HfNbTe6Zr (P3m1), -0.8% equibiaxial strain in (0001) by LDA → computed bandgap energy 0.00 eV
ordered PbSe0.5S0.25Te0.25 (Cm), uniaxial [001] strain of +2% by HISS+SOC (remark: doubtful: the k-points may have missed a band edge, or a crossing of bands) → computed bandgap energy 0.80 eV